Computed values

reaction HfI* → Hf* + I* on Si-terminated HfSi(210) (axes b < c < a) / r²SCAN+rVV10//rev-vdW-DF2 (remark: this method puts whole depositions too far uphill) / reaction energy (each species adsorbed separately): 1.16 eV
gaseous RuO2Br, name: bromodioxoruthenium / B2GP-PLYP-D3(BJ)//ωB97X-D3(BJ) (remark: not checked against measurements; a ground state's spin is unsure) / adiabatic ionization energy: 10.09 eV
EtCOOH adsorbed on dried amorphous SiO2, with strained, exposed Si and 1.4 free OH per nm², coverage 0.69 per nm², intact / rev-vdW-DF2//r²SCAN+rVV10 (remark: the same calculation in r2SCAN+rVV10 missed its lab check; one small patch, and a learned potential made the glass; the surface is metastable, as it has a lower form; at best metastable, as a reacted form is lower in r2SCAN+rVV10) / adsorption energy (negative if bound): -1.51 eV
CH$_{2}$CO(ads) → CH$_{2}$C(ads) + O(ads) on the Mo(111) surface / optB88-vdW//rev-vdW-DF2 (remark: the same calculation in rev-vdW-DF2 missed its lab check) / activation barrier from the adsorbed reactant: 0.50 eV / energy of the transition state relative to the gas-phase reactant: -2.19 eV
oxidative addition Mo(CO)₅(g) + Si₂H₆(g) → Mo(SiH₃)₂(CO)₅(g) / transition-state theory with Eckart tunneling on ωB97M-V//ωB97X-D3(BJ) (ωB97X-V for some structures) (remark: this method missed its lab check on rates; overstated, as the saddle lies below the reactants; may be far slower at low pressure) / log10 of the reaction probability per collision (100 °C, high-pressure limit): -2.9 / log10 of the reaction probability per collision (200 °C, high-pressure limit): -3.3 / log10 of the reaction probability per collision (300 °C, high-pressure limit): -3.6 / log10 of the reaction probability per collision (400 °C, high-pressure limit): -3.7
clean Ru(0001), MoCl5 adsorbed on a full inhibitor layer of pyridine (bound by pyridine → pyridine*; 2.5 per nm²), less one molecule per cell,, 1.57 nm² cell / transition-state theory on rev-vdW-DF2//r²SCAN+rVV10 (remark: not checked against measurements; with estimated vibrations) / Arrhenius activation energy of molecular desorption (400 °C): 5.13 eV / log10 of the rate constant of molecular desorption in s⁻¹ (250 °C): -30.8 / log10 of the rate constant of molecular desorption in s⁻¹ (400 °C): -19.8 / log10 of the rate constant of molecular desorption in s⁻¹ (550 °C): -12.8
solid Bi(OtBu)3, molecular crystal, space group P63, 6 formula units per primitive cell / PBE0-D4//rev-vdW-DF2 (remark: the same calculation in rev-vdW-DF2 missed its lab check on differences between like compounds) / static sublimation energy (no vibrations): 111.2 kJ/mol / sublimation enthalpy at 298 K: 106.3 kJ/mol / D4 dispersion part of the static sublimation energy: 111.5 kJ/mol
NH$_{3}$ adsorption complex on hydroxylated m-HfO$_{2}$($\bar{1}$11) (2.3 terminal OH/nm², 2.3 bridging OH/nm², 2.3 H$_{2}$O/nm²), coverage 0.76 per nm², intact / RPA+rSE@PBEsol//r²SCAN+rVV10 (remark: not checked against measurements) / adsorption energy (negative if bound): -1.16 eV